Q: What does r2SCAN give for Ba3Pd3Ga (C2/m)?
A: The Ba 5p electron count per atom (filled states) is 6.0, the centre of gravity of the occupied Ba 5p states with respect to the Fermi energy is -14.04 eV, the Pd 4d electron count per atom (filled states) is 9.6, the centre of gravity of the occupied Pd 4d states with respect to the Fermi energy is -2.78 eV, the Ga 4s electron count per atom (filled states) is 1.5 and the centre of gravity of the occupied Ga 4s states with respect to the Fermi energy is -6.24 eV.